Calculated properties

PBEsol gives MoO4P [Cmcm, no. 63] (remark: not the ground state) a largest atomic spin magnetic moment of 1.891 μB.

PBEsol gives HfMg3N6Ti2 [C2/m, no. 12] a calculated largest eigenvalue gap in the neighborhood of the Fermi level of 0.485 eV and a calculated energy gap between occupied and unoccupied states of 0.485 eV.

HSE06 gives Ag5O4PTe [P4/nmm, no. 129] a calculated largest eigenvalue gap in the neighborhood of the Fermi level of 1.474 eV and a calculated energy gap between occupied and unoccupied states of 1.474 eV.

PBEsol+DMFT predicts that Hf_Ta (next to 8 Ta) in MoTa7 [Cmmm, no. 65] (with 14.3% hafnium) has a highest long-lived on-site d-electron moment in the paramagnetic (PM) phase of 0.081 μB and a largest instantaneous d-shell moment m_inst of 1.713 μB.

r2SCAN+rVV10 predicts that Te8TiWZr2 [C2/m, no. 12] has a cell parameter a of 13.51 Å, a lattice parameter b of 7.638 Å, a lattice parameter c of 6.592 Å, a ρ_calc of 7.006 g/cm3, a mean NN distance of 2.795 Å and a ∠(a, c) of the conventional cell of 90.23 °.

HSE06 predicts that the (110) surface of AuSn [Pnma] (9.9 Å film) (remark: doubtful: it includes the strain energy of another functional's geometry) has a surface energy γ of 0.52 J/m².

PBEsol predicts that the (11-20) surface of Co2AgAl [P-6m2] (5.3 Å film) has an E_vac − E_F of 4.32 eV.

PBEsol gives V_O× in GaLa3O [C2/m, no. 12] (30-atom simulation cell) a DOS within ~0.4 eV of E_F of 0.985 states/eV per atom.